Computed values

ScFe2Ge2 (Pbcm); DFT-PBE; formation enthalpy -0.46 eV/atom
Li2Al2SiTe6 (Cc); r2SCANh; formation enthalpy -0.66 eV/atom
RbNi(SeH)Se (P21/m); r2SCAN+rVV10; theoretical energy gap 0.58 eV
Rb2AgInBr6 (I4/m); G0W0 with the Wannier-Mott model (from r2SCAN) (remark: with the Wannier-Mott model standing in for that equation); theoretical optical bandgap at the G0W0/BSE level 2.07 eV
CsTi3Sb5 (P6/mmm); DFT-PBE; average volume per atom 30.5 Å^3/atom
cubic perovskite SrCoO3; r2SCAN+U; formation enthalpy -1.86 eV/atom
zinc-blende CoO, element: Co; PBEsol+U+V; mean Hubbard parameter U from linear-response calculations 7.28 eV; linear-response inter-site V averaged over the ligands 1.03 eV; d character of the VBM (PBEsol+U+V) 32 %
Lu3Ru9Ga2B4 (P6/mmm); DFT-r2SCAN; net magnetic moment μ 0.19 Bohr magnetons per atom
AgGaSiTe4 (I-4); DFT-HSE06; theoretical smallest valence-to-conduction band separation at the same k-point 2.16 eV
Sb2O5 (P-1); DFT-r2SCAN; formation enthalpy -1.28 eV/atom; vs measured: Sb2O5 (C2/c): formation enthalpy = -993.75 kJ/mol, or -1.4714 eV/atom (298 K)
Cr3TeBr7 (P3m1); r2SCAN+U; average volume per atom 28.5 Å^3/atom
KGaO2 (I-42d); r2SCAN+U; formation enthalpy -2.12 eV/atom
YPt2Tl (Pmma); DFT-r2SCAN; formation enthalpy -0.82 eV/atom
Fr3Ra2SbBr4 (R-3m); DFT-HSE06; theoretical smallest valence-to-conduction band separation at the same k-point 2.22 eV
Ir3Pt2B3 (R3m); DFT (LDA); net magnetic moment μ 0.00 Bohr magnetons per atom
UNSe (P4/nmm); r2SCAN+rVV10; average volume per atom 17.1 Å^3/atom